First-principles data

Na₃AlP₂ (Ibam, no. 72); GGA-PBEsol; formation energy -0.51 eV per atom
MgCuGa (P-62m, no. 189); PET-OMat-S (machine-learned potential); formation energy -0.16 eV per atom
LaBiO₂S (P2₁/m, no. 11); DFT-LDA; formation energy -2.13 eV per atom
GaSiP (R3m, no. 160); PET-OMAD-S (machine-learned potential); formation energy -0.25 eV per atom